Calculated properties

Within r2SCAN+rVV10, a ferroelectric Pca2_1 Hf0.5Zr0.5O2(001) film sandwiched between O-terminated IrO2(100) electrodes under short-circuit conditions (8 cation planes thick, ordered alloy, rutile IrO2 strained to fit the film, abrupt single-domain model, polarization counted from cubic fluorite, with 1/2 O added and 1/2 H added for each outermost cation at its top interface, polarized away from the top interface, at the interface that the polarization points toward) (remark: not checked against measurements; the film reconstructed here) is found to have a Zr(film)–Ir(electrode) contacts per unit interface area of 7.6 per nm², a shortest Zr(film)–Ir(electrode) distance of 2.96 Å and a mean contact distance d(Zr_film–Ir_electrode) of 3.26 Å.